First-principles data

We ran HSE06 hybrid DFT on an O vacancy with added H near the interface of monoclinic HfO2(001) on amorphous SiO2 (1.5 Å into the monoclinic HfO2 from interface 1) (remark: one site in one model; the defect moves or rebonds away from this site; includes a wider rearrangement of the stack; this method missed its lab check) and found that its defect level (+1/-1) measured from the valence band edge of monoclinic HfO2 is 4.64 eV.